| formula | system | theory | remark | intrinsic coercive field for forward switching, from the steepest slope of the energy path [MV/cm] | Ec (intrinsic, max. path slope, backward) [MV/cm] |
|---|---|---|---|---|---|
| polar orthorhombic (Pca21) HfO2 with Al on 6.25% of the cation sites and compensating vacancies on 1.56% of the O sites | (001) film at -2% biaxial strain, one quasi-random Hf30Al2O63 cell, uniform polarization reversal through the tetragonal structure | GGA-PBEsol | the same calculation in r2SCAN+rVV10 missed its lab check; real films switch at far lower fields | 10.9 | 8.9 |
| wurtzite AlN with 16.7% Ca and 16.7% Hf on the cation sublattice | fully relaxed, one Al32Ca8Hf8N48 SQS, uniform switching through the layered hexagonal (P6_3/mmc) structure | r²SCAN | the same calculation in r2SCAN+rVV10 missed its lab check; real films switch at far lower fields | 21.6 | 20.4 |
| wurtzite Al0.75Sc0.25N in which Be replaces 4.17% of the cations and O replaces 4.17% of the anions | fully relaxed, one Al34Sc12Be2N46O2 SQS, uniform switching through the layered hexagonal (P6_3/mmc) structure | r²SCAN | the same calculation in r2SCAN+rVV10 missed its lab check; real films switch at far lower fields | 18.1 | 17.7 |
| polar orthorhombic (Pca21) HfO2 with Sn on 12.5% of the cation sites | stress-free, one quasi-random Hf28Sn4O64 cell, uniform polarization reversal with oxygen crossing the cation planes, through Pbcm | r2SCAN+rVV10 | this method missed its lab check; real films switch at far lower fields | 16.7 | 16.7 |
| polar orthorhombic (Pca21) HfO2 with Lu on 6.25% of the cation sites and compensating vacancies on 1.56% of the O sites | stress-free, one quasi-random Hf30Lu2O63 cell, uniform polarization reversal through the tetragonal structure | GGA-PBEsol | the same calculation in r2SCAN+rVV10 missed its lab check; the tetragonal structure is distorted; real films switch at far lower fields | 17.4 | 13.4 |
| Si-doped polar orthorhombic (Pca2_1) ZrO2 with Si on 6.25% of the cation sites and uncompensated vacancies on 3.12% of the O sites | stress-free, single Zr30Si2O62 special quasirandom structure, collective polarization reversal through the Pbcm intermediate with oxygen crossing the cation planes | r2SCAN+rVV10 | this method missed its lab check; real films switch at far lower fields | 17.9 | 17.0 |
| In,Ta-codoped polar orthorhombic Hf0.5Zr0.5O2 (Pca2₁) with 12.5% In and 12.5% Ta on the cation sites | stress-free boundary conditions, one quasirandom Hf12Zr12In4Ta4O64 simulation cell, whole-cell polarization switching that swaps polar and spacer layers | r2SCAN+rVV10 | this method missed its lab check; real films switch at far lower fields | 11.0 | 11.6 |
| lutetium-doped ZrO2 in the polar Pca2_1 phase, Lu on 6.25% of cation sites with compensating V_O on 1.56% of O sites | 0 GPa, one Zr30Lu2O63 quasirandom supercell, spatially uniform +P to −P switching, tetragonal pathway | GGA-PBEsol | the same calculation in r2SCAN+rVV10 missed its lab check; real films switch at far lower fields | 7.9 | 6.9 |
| polar orthorhombic (Pca21) ZrO2 with Mg on 3.12% of the cation sites and compensating vacancies on 1.56% of the O sites | stress-free, one quasi-random Zr31MgO63 cell, uniform polarization reversal through the tetragonal structure | r2SCAN+rVV10 | this method missed its lab check; real films switch at far lower fields | 8.7 | 7.0 |
| polar orthorhombic (Pca21) HfO2 with B on 6.25% of the cation sites and compensating vacancies on 1.56% of the O sites | stress-free, one quasi-random Hf30B2O63 cell, uniform polarization reversal with oxygen crossing the cation planes, through Pbcm | r2SCAN+rVV10 | this method missed its lab check; real films switch at far lower fields | 37.8 | 24.5 |
| wurtzite Al0.67Sc0.33N with B on 16.7% of the cation sites | (0001) film at +1% biaxial strain, one quasi-random Al24Sc16B8N48 cell, uniform polarization reversal through the layered hexagonal structure | r2SCAN+rVV10 | this method missed its lab check; real films switch at far lower fields | 33.5 | 22.9 |
| calcium-doped ZrO2 in the polar Pca2_1 phase, Ca on 3.12% of cation sites with compensating V_O on 1.56% of O sites | biaxially strained (+2%) (001) film, single Zr31CaO63 SQS, coherent polarization reversal by exchange of the polar and nonpolar spacer layers | r²SCAN | the same calculation in r2SCAN+rVV10 missed its lab check; real films switch at far lower fields | 24.2 | 15.4 |
| polar orthorhombic (Pca21) Hf0.5Zr0.5O2 with Al on 12.5% of the cation sites, Ti on 6.25% of the cation sites and compensating vacancies on 3.12% of the O sites | stress-free, one quasi-random Hf13Zr13Al4Ti2O62 cell, uniform polarization reversal with the polar and spacer layers swapping roles | DFT-LDA | the same calculation in r2SCAN+rVV10 missed its lab check; a more distorted form of the stress-free polar phase is lower; real films switch at far lower fields | 9.3 | 6.8 |
| polar orthorhombic (Pca21) HfO2 with Gd on 6.25% of the cation sites, Ti on 3.12% of the cation sites and compensating vacancies on 1.56% of the O sites | stress-free, one quasi-random Hf29Gd2TiO63 cell, uniform polarization reversal with the polar and spacer layers swapping roles | GGA-PBEsol | the same calculation in r2SCAN+rVV10 missed its lab check; another path to the same state is lower; real films switch at far lower fields | 14.1 | 12.8 |
| wurtzite AlN with 16.7% Zn and 8.33% Ta on the cation sublattice | fully relaxed, one Al36Zn8Ta4N48 SQS, uniform switching through the layered hexagonal (P6_3/mmc) structure | r²SCAN | the same calculation in r2SCAN+rVV10 missed its lab check; real films switch at far lower fields | 27.1 | 26.7 |
| polar orthorhombic (Pca21) Hf0.5Zr0.5O2 | (001) film at +2% biaxial strain, one quasi-random Hf16Zr16O64 cell, uniform polarization reversal with the polar and spacer layers swapping roles | r2SCAN+rVV10 | this method missed its lab check; the path passes a structure below both polar states; real films switch at far lower fields | 33.9 | 29.8 |